Zn5S2SeTe2 (R3m), (11-20) surface plane, 4.0 Å film by HISS+SOC => calculated band gap 3.86 eV
TiHf2Mg3N6, (100)-oriented film, about 13 Å thick (on the ordered crystal's own axes), with Mn for the outermost Mg by PBEsol+DMFT => largest lasting moment of a d shell in the paramagnet 4.626 μB, largest instantaneous moment of a d shell 4.666 μB
TiMg7H16 (Fm-3m), neutral magnesium self-interstitial, 24-atom cell, from the pure elements by TPSS (remark: doubtful: it includes the strain energy of another functional's geometry) => formation energy 2.95 eV
Pb3SSe2 (P2_1/m), (010) surface plane, 8.5 Å film by HSE => calculated band gap 1.81 eV
Mo2V9 (C2/m), (110) surface plane, 4.0 Å film by HISS (remark: doubtful: it includes the strain energy of another functional's geometry) => surface energy 2.79 J/m²
AgF3 (Pnma) by SOGGA => density of states within about 0.4 eV of the Fermi level 0.301 states/eV per atom
SrAuAs (P63/mmc), (11-20) surface, 4.5 Å film by GGA-PBEsol => electron affinity 3.06 eV
C15 Co2Nb (Fd-3m), cobalt-site zirconium, 25% Zr by r²SCAN => lattice constant a 7.027 Å, mean distance from the doped site to its 6 nearest neighbours 2.437 Å, change in volume per atom 16.46 %
Nb4VC2N3 (P3m1), Co substituting for V, 1 in 4 by LDA (remark: doubtful) => net spin moment of the cell 0.165 μB
PdNiPt8La2 (P-6m2) by HSE => bulk modulus 184 GPa
Fe2LaSi (R3m), (11-20) surface plane, 7.8 Å film by GGA-PBEsol => work function 3.71 eV
Pt5PdZn2 (Pbam), neutral Pt vacancy (site 2 of 3), 32-atom cell by HSE => density of states within about 0.4 eV of the Fermi level 0.609 states/eV per atom
Zn3Y (Pnma), (001) surface plane, 14.9 Å film by GGA-PBEsol => work function 3.31 eV
ZrCoGe (P4/nmm) by r2SCAN+rVV10 => density of states within about 0.2 eV of the Fermi level 0.769 states/eV per atom
AgCo4Hf (F-43m), cobalt-site rhodium, 1 in 16 by PET-OMat-S (machine-learned potential) => substitution energy -0.24 eV
W3La2O12 (C2/c), tungsten-site ruthenium (4-fold site), 1 in 6 by AM05 => calculated gap between filled and empty levels 0.530 eV
InSbSe3 (Cmc2_1) by rVV10 (remark: doubtful: the gap is so narrow that the bands may be inverted) => mean electron effective mass 0.22 electron masses
D022 TaAl3 (I4/mmm), Pb substituting for Ta, 1 in 9 by HSE => density of states within about 0.4 eV of the Fermi level 0.214 states/eV per atom
Pd2RhFe3 (Cmmm), (100) surface plane, 5.7 Å film by r²SCAN => net magnetic moment 1.91 μB per atom
Ga8N (I4/mmm) by SevenNet-0 (machine-learned potential) => highest zone-centre vibration of the computed cell 175.4 cm⁻¹
Sn2Al4La3 (C2/m) by r²SCAN => formation energy -0.66 eV per atom
Li4HF3 (Pm-3m), neutral vacant fluorine site, 32-atom cell by GGA-PBEsol => calculated widest gap near the Fermi level 3.228 eV, calculated gap between filled and empty levels 1.262 eV
SnSi10C (Pm) by r²SCAN => lattice constant a 6.608 Å, lattice constant b 3.765 Å, lattice constant c 9.284 Å
Au2SrBaP2 (I-4m2) by HSE => density of states within about 0.4 eV of the Fermi level 0.126 states/eV per atom